First-principles data

| Compound | Case | Functional | Remark | Result |
|---|---|---|---|---|
| a-In–Ga–Zn–O with cation ratio In:Ga:Zn = 2:3:1 | O atom (bonded to 1 In, 1 Ga and 2 Zn; 2.91 Å from the defect) at an O vacancy (charge 0; the missing O was bonded to 2 Ga and 1 Zn; nearest metals Ga at 0.9 Å, Ga at 2.0 Å, Zn at 2.2 Å, Zn at 2.9 Å and Ga at 3.2 Å) | r2SCAN | not checked against measurements; a learned potential made the glass; includes a lasting rearrangement of the glass; with the core hole its sign may differ | O 1s XPS binding energy shift (initial-state approximation) referenced to the mean of all O sites in the defect-free film 0.12 eV; O 1s BE shift (initial state only, same atom, defective minus pristine) 0.12 eV |
| amorphous In-Ga-Zn oxide (In:Ga:Zn = 2:1:3) | O atom (bonded to 3 In and 1 Zn; 2.91 Å from the defect) at an O vacancy holding one H (charge +1; as H on metal; the missing O was bonded to 3 In; nearest metals In at 2.1 Å, In at 2.2 Å, In at 2.6 Å, Ga at 2.7 Å and Ga at 3.2 Å) | r2SCAN | not checked against measurements; a learned potential made the glass; without the cell's charged background, about 0.2 eV higher per unit of positive charge; with the core hole its sign may differ | O 1s XPS binding energy shift (initial-state approximation) referenced to the mean of all O sites in the defect-free film 0.14 eV; O 1s BE shift (initial state only, same atom, defective minus pristine) 0.10 eV |
| a-In–Ga–Zn–O with cation ratio In:Ga:Zn = 10:1:1 | O atom (bonded to 3 In; 3.38 Å from the defect) at interstitial H (charge -1; as H on metal; nearest metals Ga at 1.6 Å, In at 2.9 Å, In at 3.1 Å, Zn at 3.2 Å and In at 3.3 Å) | r2SCAN | not checked against measurements; a learned potential made the glass; the structure isn't a minimum in HSE06; usually not the lowest form at this charge; without the cell's charged background, about 0.2 eV higher per unit of positive charge; with the core hole its sign may differ | O 1s XPS binding energy shift (initial-state approximation) referenced to the mean of all O sites in the defect-free film 0.13 eV; O 1s BE shift (initial state only, same atom, defective minus pristine) 0.09 eV |
| a-In–Ga–Zn–O with cation ratio In:Ga:Zn = 5:1:6 | O atom (bonded to 3 In and 1 Zn; 3.39 Å from the defect) at an O vacancy holding one H (charge -1; as H on metal; the missing O was bonded to 1 In, 1 Ga and 2 Zn; nearest metals Ga at 1.5 Å, Zn at 1.9 Å, In at 2.0 Å, Zn at 2.7 Å and Zn at 2.8 Å) | r2SCAN | not checked against measurements; a learned potential made the glass; it may ionize in a larger cell; metals trap two of the electrons, and in HSE06 such forms are almost never as stable as charge +1; without the cell's charged background, about 0.2 eV higher per unit of positive charge; with the core hole its sign may differ | O 1s XPS binding energy shift (initial-state approximation) referenced to the mean of all O sites in the defect-free film -0.20 eV; O 1s BE shift (initial state only, same atom, defective minus pristine) -0.32 eV |
| amorphous In-Zn mixed oxide with a molar In-to-Zn ratio of 1:2 | O atom (bonded to 1 In and 3 Zn; 2.99 Å from the defect) at an O vacancy (charge +2; the missing O was bonded to 2 In and 2 Zn; nearest metals Zn at 2.2 Å, In at 2.5 Å, Zn at 2.6 Å, In at 2.6 Å and Zn at 3.3 Å) | r2SCAN | not checked against measurements; a learned potential made the glass; without the cell's charged background, about 0.2 eV higher per unit of positive charge; with the core hole its sign may differ | O 1s XPS binding energy shift (initial-state approximation) referenced to the mean of all O sites in the defect-free film 0.26 eV; O 1s BE shift (initial state only, same atom, defective minus pristine) 0.25 eV |
| amorphous In-Zn oxide (In:Zn = 2:1) | O atom (bonded to 2 In and 1 Zn; to 3 In and 1 Zn without the defect; 3.34 Å from the defect) at interstitial H (charge -1; as a hydroxyl; nearest metals Zn at 2.4 Å, In at 2.6 Å, In at 2.7 Å, Zn at 2.8 Å and In at 2.9 Å) | r2SCAN | not checked against measurements; a learned potential made the glass; it may ionize in a larger cell; metals trap two of the electrons, and in HSE06 such forms are almost never as stable as charge +1; includes a lasting rearrangement of the glass; without the cell's charged background, about 0.2 eV higher per unit of positive charge; with the core hole its sign may differ | O 1s XPS binding energy shift (initial-state approximation) referenced to the mean of all O sites in the defect-free film 0.09 eV; O 1s BE shift (initial state only, same atom, defective minus pristine) 0.18 eV |
| a-In–Ga–Zn–O with cation ratio In:Ga:Zn = 3:2:1 | O atom (bonded to 2 In, 1 Ga and 1 Zn; 3.57 Å from the defect) at an O vacancy holding one H (charge +1; as H on metal; the missing O was bonded to 2 In, 1 Ga and 1 Zn; nearest metals Ga at 1.8 Å, Zn at 2.1 Å, In at 2.2 Å, In at 2.5 Å and In at 3.4 Å) | r2SCAN | not checked against measurements; a learned potential made the glass; without the cell's charged background, about 0.2 eV higher per unit of positive charge; with the core hole its sign may differ | O 1s XPS binding energy shift (initial-state approximation) referenced to the mean of all O sites in the defect-free film 0.06 eV; O 1s BE shift (initial state only, same atom, defective minus pristine) 0.14 eV |
| a-In–Ga–Zn–O with cation ratio In:Ga:Zn = 3:1:1 | O atom (neighbours In at 2.11 Å (which has 5 O), In at 2.16 Å (5 O), In at 2.26 Å (5 O), In at 2.52 Å (6 O)), pristine, quenched model 8 | r2SCAN | not checked against measurements; a learned potential made the glass | O 1s XPS binding energy shift (initial-state approximation) referenced to the mean of all O sites in the defect-free film 0.21 eV |
| amorphous In-Zn mixed oxide with a molar In-to-Zn ratio of 5:1 | O atom (bonded to 2 In and 2 Zn; 2.86 Å from the defect) at an O vacancy holding one H (charge +1; as H on metal; the missing O was bonded to 1 In and 2 Zn; nearest metals Zn at 1.8 Å, Zn at 1.9 Å, In at 2.0 Å, In at 3.2 Å and In at 3.7 Å) | r2SCAN | not checked against measurements; a learned potential made the glass; without the cell's charged background, about 0.2 eV higher per unit of positive charge; with the core hole its sign may differ | O 1s XPS binding energy shift (initial-state approximation) referenced to the mean of all O sites in the defect-free film -0.11 eV; O 1s BE shift (initial state only, same atom, defective minus pristine) 0.16 eV |
| a-In–Ga–Zn–O with cation ratio In:Ga:Zn = 4:1:1 | O atom (bonded to 2 In and 1 Ga; 3.33 Å from the defect) at interstitial H (charge -1; as H on metal; nearest metals Zn at 1.6 Å, In at 1.9 Å, Ga at 2.8 Å, In at 2.9 Å and Ga at 3.0 Å) | r2SCAN | not checked against measurements; a learned potential made the glass; usually not the lowest form at this charge; includes a lasting rearrangement of the glass; without the cell's charged background, about 0.2 eV higher per unit of positive charge; with the core hole its sign may differ | O 1s XPS binding energy shift (initial-state approximation) referenced to the mean of all O sites in the defect-free film 0.01 eV; O 1s BE shift (initial state only, same atom, defective minus pristine) -0.07 eV |
| amorphous Ga-Zn mixed oxide with a molar Ga-to-Zn ratio of 5:1 | O atom (bonded to 2 Ga and 1 Zn; 2.87 Å from the defect) at two interstitial H from a split H2 (charge 0; as one H on metal and a hydroxyl; the metals nearest to either H are Ga at 1.6 Å, Ga at 2.4 Å, Ga at 2.5 Å, Zn at 2.8 Å and Ga at 3.0 Å) | r2SCAN | not checked against measurements; a learned potential made the glass; with the core hole its sign may differ | O 1s XPS binding energy shift (initial-state approximation) referenced to the mean of all O sites in the defect-free film 0.11 eV; O 1s BE shift (initial state only, same atom, defective minus pristine) 0.53 eV |
| a-In–Ga–Zn–O with cation ratio In:Ga:Zn = 1:4:1 | O atom (bonded to 2 Ga and 1 Zn; 2.89 Å from the defect) at an O vacancy holding one H (charge +1; as H on metal; the missing O was bonded to 1 In, 2 Ga and 1 Zn; nearest metals Ga at 1.8 Å, Zn at 2.1 Å, Ga at 2.3 Å, In at 2.4 Å and Ga at 3.5 Å) | r2SCAN | not checked against measurements; a learned potential made the glass; without the cell's charged background, about 0.2 eV higher per unit of positive charge; with the core hole its sign may differ | O 1s XPS binding energy shift (initial-state approximation) referenced to the mean of all O sites in the defect-free film -0.34 eV; O 1s BE shift (initial state only, same atom, defective minus pristine) 0.06 eV |
| amorphous In-Ga-Zn oxide (In:Ga:Zn = 1:3:6) | O atom (bonded to 1 In, 1 Ga and 2 Zn; 3.12 Å from the defect) at an O vacancy holding one H (charge +1; as H on metal; the missing O was bonded to 3 In and 1 Zn; nearest metals In at 2.2 Å, In at 2.5 Å, Zn at 2.5 Å, In at 2.5 Å and In at 3.0 Å) | r2SCAN | not checked against measurements; a learned potential made the glass; without the cell's charged background, about 0.2 eV higher per unit of positive charge; with the core hole its sign may differ | O 1s XPS binding energy shift (initial-state approximation) referenced to the mean of all O sites in the defect-free film 0.24 eV; O 1s BE shift (initial state only, same atom, defective minus pristine) 0.20 eV |
| amorphous In-Ga mixed oxide with a molar In-to-Ga ratio of 3:1 | O atom (bonded to 4 In; 2.86 Å from the defect) at an O vacancy (charge +2; the missing O was bonded to 4 In; nearest metals In at 2.2 Å, In at 2.4 Å, In at 2.7 Å, In at 2.7 Å and In at 3.3 Å) | r2SCAN | not checked against measurements; a learned potential made the glass; includes a lasting rearrangement of the glass; without the cell's charged background, about 0.2 eV higher per unit of positive charge; with the core hole its sign may differ | O 1s XPS binding energy shift (initial-state approximation) referenced to the mean of all O sites in the defect-free film 0.60 eV; O 1s BE shift (initial state only, same atom, defective minus pristine) 0.36 eV |
| amorphous In-Zn mixed oxide with a molar In-to-Zn ratio of 1:1 | O atom (bonded to 3 In and 1 Zn; 3.03 Å from the defect) at an O vacancy (charge +2; the missing O was bonded to 3 In and 1 Zn; nearest metals Zn at 1.8 Å, In at 2.5 Å, In at 2.7 Å, In at 2.7 Å and Zn at 3.0 Å) | r2SCAN | not checked against measurements; a learned potential made the glass; includes a lasting rearrangement of the glass; without the cell's charged background, about 0.2 eV higher per unit of positive charge; with the core hole its sign may differ | O 1s XPS binding energy shift (initial-state approximation) referenced to the mean of all O sites in the defect-free film 0.16 eV; O 1s BE shift (initial state only, same atom, defective minus pristine) -0.09 eV |
| amorphous In-Ga-Zn oxide (In:Ga:Zn = 3:1:2) | O atom (bonded to 3 In and 1 Zn; 3.22 Å from the defect) at an O vacancy with one H 2.1 Å away (charge -1; as H on metal; the missing O was bonded to 3 In; the metals nearest to the vacant site are In at 1.8 Å, In at 2.1 Å, In at 2.5 Å, In at 3.7 Å and In at 3.7 Å) | r2SCAN | not checked against measurements; a learned potential made the glass; the structure isn't a minimum in HSE06; it may ionize in a larger cell; metals trap two of the electrons, and in HSE06 such forms are almost never as stable as charge +1; without the cell's charged background, about 0.2 eV higher per unit of positive charge; with the core hole its sign may differ | O 1s XPS binding energy shift (initial-state approximation) referenced to the mean of all O sites in the defect-free film -0.02 eV; O 1s BE shift (initial state only, same atom, defective minus pristine) 0.07 eV |